r2SCAN predicts that an ultrathin sheet of Ta2Mo3S5Se5 [Cm, monoclinic] (2-layer) (remark: doubtful) has a work function Φ of 5.69 eV.
r2SCAN+rVV10 gives Zn incorporated on the Hg sublattice (ZnHg) in HgInCl [I4/mmm, tetragonal] (doped with 10% zinc) a unit cell dimension c of 17.80 Å, a mean distance between the dopant and its 12 nearest neighbours of 3.403 Å and a relative change in volume per atom of -1.852 %.
r2SCAN+rVV10 gives a neutral Si antisite on the Cu site (SiCu) in Cu2MnSiS4 [Pmn2_1, orthorhombic] (32-site supercell) a total magnetic moment per cell of 19 μ_B and a largest local spin magnetic moment μ_spin of 4.316 μ_B.
HSE06 predicts that the (001) facet of MgNi4As2 [P4_2/mnm, tetragonal] (d_slab = 3.7 Å) has a work function Φ of 4.65 eV.
HSE06 gives Fe incorporated on the Pd sublattice (FePd) in Pd2CuAl [I4/mmm, tetragonal] (doped with 10% iron) a DOS near EF (about ±0.4 eV) of 0.266 states/eV per atom, a degree of spin polarisation around EF of -21.28 %, a total magnetic moment per cell of 2.486 μ_B and a largest local spin magnetic moment μ_spin of 2.962 μ_B.
r2SCAN gives Bi incorporated on the Mo sublattice (BiMo) in γ-MoC [P-6m2, hexagonal] (1 out of 18) a substitutional energy of 7.66 eV.
In the lab, undoped YVO4 (I41/amd) shows a band gap of 3.8 eV. HSEsol gives P substituting for O in scheelite-type YVO4 [I41/a] (1 in 16) (remark: doubtful: the cell isn't fully relaxed) a theoretical largest energy gap near the Fermi level of 1.451 eV, a theoretical energy of the lowest unoccupied state relative to the highest occupied state of 1.451 eV, a total magnetic moment per cell of 1 μ_B and a largest local spin magnetic moment μ_spin of 0.366 μ_B.
PET-MAD-S 1.6 (machine-learned potential) predicts that a neutral As antisite on the Ge site (AsGe) in Y6Ge2As3Se [P-1, triclinic] (pure-element reservoirs, 36-atom supercell) has a formation energy of -2.15 eV.
r2SCAN gives Ba2Ca2Au4BiSb3 [Cm, monoclinic] an E_f of -0.97 eV per atom.
PBEsol predicts that the (110) facet of Ag2Cr2SnS6 [C2/m, monoclinic] (d_slab = 10.3 Å) has a magnetic moment of 0.55 μB per atom.
r2SCAN+rVV10 gives the (11-20) facet of Hf3NbN4 [R-3m, rhombohedral] (d_slab = 6.3 Å) a specific surface energy of 3.04 J/m².
r2SCAN predicts that the (100) surface of Ba2CdP2 [Cmc21] (6.7 Å film) has a conduction band minimum below the vacuum level of 2.34 eV.